Calculated properties

Compound & Space group & Case & Theory & Remark & Result \\
\hline
Al5Sb3Te3 & No. 25 & temperature: 300, mass of: Al, mass: 115.0 & Boltzmann equation in r²SCAN, with Al's mass set to 115 & - & relative coherence contribution to the lattice thermal conductivity at 300 K (BTE, r2SCAN, one element's mass changed) 1.00 %; four-phonon scattering fraction for heat-carrying modes at 300 K from the Boltzmann transport equation with r2SCAN and an altered atomic mass for one element 14.0 %; mean free path above which phonons carry half of the heat at 300 K (Boltzmann transport equation, r²SCAN, altered mass for one element) 90.6 nm; κ_ph,a (300 K, r2SCAN BTE, modified mass for one atomic species) 9.15 W m⁻¹ K⁻¹; b-axis lattice thermal conductivity at 300 K (BTE, r2SCAN) with the atomic mass of one element changed 4.00 W m⁻¹ K⁻¹; κ_L along c at 300 K (r2SCAN BTE, mass of one atomic species changed) 5.73 W m⁻¹ K⁻¹ \\
monoclinic aluminium niobate & No. 12 & - & r²SCANh & - & atomic volume 11.7 A^3/atom \\
MgTiN2 & I41/amd & - & a calculation of effective masses (r²SCAN on HSE06's structure, without spin-orbit coupling) & - & energy separation to the next band at the valence band maximum 0.04 eV \\
SrOsSi & No. 129 & - & r2SCAN & - & rms group velocity of electrons at the Fermi energy 3.24 10⁵ m/s; ω_p (E ∥ a) 2.47 eV; plasma energy along the b direction 2.47 eV; plasma frequency ω_p along c 0.68 eV \\
CuCd2GaTe4 & No. 121 & - & HSE06 & - & calculated E_g^dir 1.33 eV \\
Mg2CdTe3 & No. 36 & - & HSE06 & - & calculated E_g^dir 2.71 eV \\
magnesium indium telluride (MgIn2Te4) & No. 82 & - & an independent-particle absorption spectrum (r²SCAN+rVV10, shifted to HSE06's gap) & - & calculated absorption onset relative to the band gap 0.04 eV; 589 nm birefringence 0.028; real part of the complex refractive index at 589 nm 3.30 \\
scandium tellurate (Sc2TeO6) & No. 136 & - & HSE06 & - & calculated energy band gap 4.35 eV \\
Ba6HfO8 & No. 225 & - & r2SCAN & - & calculated energy band gap 2.82 eV \\
ZnAuGaSe3 & Cm & - & HSE06 with spin-orbit coupling where it matters, at 300 K & - & n-type DOS effective mass m_d* at the HSE06 level 0.08 m_0 \\
Cu2InS3 & No. 9 & temperature: 300 & Boltzmann equation in r²SCAN & without scattering by electrons; metallic, and in good metals electrons carry most of the heat; the lattice part leaves out scattering by electrons, so may be too high & avg. lattice thermal conductivity (LTC) at 300 K with the r2SCAN meta-GGA 12.78 W m⁻¹ K⁻¹; smallest eigenvalue of the κ_L tensor at 300 K (r2SCAN-BTE) 12.12 W m⁻¹ K⁻¹; max-to-min anisotropy ratio of the phonon thermal conductivity at 300 K from r²SCAN BTE calculations 1.12 \\
Tb2PbN & No. 194 & - & phonons alone in r²SCAN, at 300 K & - & electron mean free path at 300 K 9.3 nm \\